Calculated properties

C<sub>8</sub>H<sub>10</sub>N<sub>14</sub>O<sub>4</sub> (space group P-1) ((001) in-plane biaxial strain of +1%) was studied in r²SCAN+D3(BJ) (remark: doubtful), where its conduction-band effective mass equals 4.31 m_e.

La<sub>4</sub>InGa<sub>3</sub>O<sub>12</sub> (space group P-1) was studied in HSE06 hybrid DFT, where its calculated energy gap equals 5.1 eV.

C10H8BrNO2S (space group P-1) was studied in DFT-LDA (remark: doubtful: it includes the strain energy of another functional's geometry), where its formation energy from the elements equals -0.1 eV per atom.

LiAg<sub>6</sub>Al (space group P4/mmm) was studied in SevenNet-l3i5 (machine-learned potential), where its volume equals 17 Å³ per atom.